DFT results

compound & symmetry & theory & remark & m$_{e}$* [m0] \\
\hline
GaBAsSb & Cc, no. 9 & HSE06 & - & 0.25 \\
Hg$_{4}$Mg$_{2}$SeS$_{5}$ & Cm, no. 8 & PBEsol & - & 0.09 \\
Al$_{5}$P$_{3}$As$_{2}$ & Imm2, no. 44 & TASK & doubtful & 0.33 \\
CsH$_{2}$I & Pmmn, no. 59 & r²SCAN+D3(BJ) & - & 1.14 \\